Simulation summary

## bare Ru(0001) versus amorphous HfO2 with 6.7 OH per nm², initial uptake of HfCl4 after the inhibitor 2,2,6,6-tetramethyl-3,5-heptanedione (enol) (100 Pa; a layer with a one-molecule gap in each cell wherever it stays), precursor at 10 Pa
transition-state theory on r2SCAN+rVV10 (no better than guessing on published processes) results
remark: this method missed its lab check on sticking probabilities; first steps on ideal surfaces, not a film's selectivity; one patch of a glass that a learned potential made; this approach missed its lab check on selectivity; uptake on Ru(0001) is rough
log10[uptake rate on Ru(0001) / uptake rate on HfO2] at 150 °C: 0.0